DFT results

hydroxylated monoclinic HfO2(-111), with 2.3 terminal OH and 2.3 bridging OH per nm², then modified (OH replaced by Br: 3.1 per nm²), recoil ejection of Br from the surface, kick along the outward normal to the Br atom, which has 2 Br-Hf bonds to the surface and lies 0.29 Å below the highest atom, 1.31 nm² cell at 0 K, one trajectory after a recoil of 6.028 eV; r²SCAN molecular dynamics; local moment μ_Br (within atomic spheres, t = 131.8 fs) 0.00 μ_B